Simulation summary

Ti in place of Hf at the 180° domain wall on (010) in polar orthorhombic (Pca21) Hf0.5Zr0.5O2, with the tetragonal pattern kept and the polar layers in register, cations ordered in planes that alternate along c, charge 0, defect at (0, 0, 0) of the non-polar parent's cell, one defect per 53 Å² of wall by r²SCAN+rVV10 → shortest bond length of Ti at its most favourable position at the domain wall 1.88 angstrom, Bader partial charge of the titanium atom at its most favorable site at the domain wall 2.36 e, shortest Ti bond length in the preferred domain 1.87 angstrom, Bader charge of Ti in its preferred domain 2.36 e